Simulation summary

Ge in Fd3̄m, No. 227, ordered Se-for-Ge substitution (1 per 16 Ge sites), neutral Ge15Se cell of symmetry F-43m; r²SCAN (remark: good to about 1 Å³); volume change per Se atom (from the pure host): 12.2 Å³